Computed values

Crystal	Space group	Case	Method	Lowest optical phonon frequency at Γ (imaginary shown as negative) [1/cm]
YSn	Cmcm	-	DFT-HSE06	72.77
CaAgZnSi2	I-4m2	-	PET-OMat-S (machine-learned potential)	88.54
Na2InAlSe4	I-4	on the lattice of Ag2InAlSe4	PET-OMAD-S+D3(BJ) (machine-learned potential)	-42.02
TaMo2	Cmcm	-	DFT-PBEsol	119.1